Simulation summary

formula & symmetry & case & theory & result \\
\hline
Ru2PtAl3 & Cmmm & Zn substituting for Al (14-fold site), 1 in 12 & r2SCAN meta-GGA & lattice constant a 4.190 Å; lattice constant b 12.60 Å; lattice constant c 3.067 Å; mean distance from the doped site to its 14 nearest neighbours 2.774 Å; change in volume per atom 0.127 % \\
Cu$_4$SnSb & F$\bar{4}$3m, #216 & substitutional As impurity at the Sn site, 1 in 4 & r2SCAN meta-GGA & lattice constant a 7.187 Å; mean distance from the doped site to its 16 nearest neighbours 2.981 Å; change in volume per atom -1.069 % \\
ordered Sn$_{0.0625}$Ge$_{0.75}$Si$_{0.1875}$ & Pm, #6 & substitutional B impurity at the Ge site (site 9 of 12), 1 in 24 & r2SCAN meta-GGA & lattice constant a 6.918 Å; lattice constant b 3.942 Å; lattice constant c 13.23 Å; mean distance from the doped site to its 4 nearest neighbours 2.146 Å; change in volume per atom -3.135 % \\
Hf$_4$Nb$_2$TiC$_7$ & Imm2, #44 & substitutional Ge impurity at the C site (site 3 of 7), 1 in 14 & r2SCAN meta-GGA & lattice constant a 3.247 Å; lattice constant b 4.621 Å; lattice constant c 22.86 Å; mean distance from the doped site to its 6 nearest neighbours 2.482 Å; change in volume per atom 3.818 % \\